[DFT-r2SCAN] Mo (Im-3m, cubic), Ru_Mo-O_i pair, 4.84 Å pair in a 108-site cell, 1 host atom common to both first shells, O–Mo coordination number 6 (remark: not checked against measurements; the interaction reaches far, so further shells and periodic images may matter): E_bind (> 0 attractive, < 0 repulsive) = 0.248 eV
[RPBE on rescaled r2SCAN geometries] Ru (P6_3/mmc, hexagonal), Ti_Ru-H_i pair, 96-atom host supercell (remark: not checked against measurements): Eb of the most stable configuration found (Eb > 0 for attraction) = 0.152 eV